V_Pd on the Pd/Si-terminated (10-10) surface of Fe2P-type Pd2Si, ideal cut, lowest-energy termination / r²SCAN + transition-state theory with r²SCAN vibrations (remark: this method missed its lab check on pure metals' adatoms; the vibrations may not be converged with the k-points; the crystal distorts easily, so it may depend on the cell; may be far off, as the crystal is nearly unstable) / log10 of the defect diffusivity along [001] in cm²/s at 300 °C: -7.2 / log10(δD_s / cm³ s⁻¹) at 100 °C along [001], stoichiometric crystal: -23.9 / log10(δD_s / cm³ s⁻¹) at 300 °C along [001], stoichiometric crystal: -19.6 / log10(δD_s / cm³ s⁻¹) at 400 °C along [001], stoichiometric crystal: -18.5